First-principles data

crystal  case  functional  remark  result
BH2N(CH3)2(a) → BHN(CH3)2(a) + H(a) on the Mo(111) facet  -  rev-vdW-DF2  not checked against measurements  reaction energy (each species adsorbed separately) -0.23 eV
Ru(0001) with 1.0×10¹⁴ cm⁻² F adsorbed on the terrace  etch step *RuO2 + *F → RuO2F(g) (the Ru is an adatom, and takes F from the terrace), 1.01 nm² cell  RPBE//r2SCAN+rVV10  not checked against measurements  reaction energy (to the adsorbed products, before desorption) -0.49 eV
a-SiO2 (4.1 OH/nm²)  reaction [C11H19O2]* + Mo(CO)6 → [C11H19O2]Mo(CO)5* + CO at a full inhibitor layer of 2,2,6,6-tetramethyl-3,5-heptanedione (enol) (bound by Hthd + OH* → C11H19O2* + H2O; 1.4 per nm²), less one molecule per cell,, 1.45 nm² cell  optB88-vdW//r2SCAN+rVV10  not checked against measurements; one patch of a glass that a learned potential made; other bonds change too; the slab has a lower form  reaction energy (from the separated reactants to the adsorbed products) 0.80 eV; reaction energy (from the separated reactants to the separated products) 1.14 eV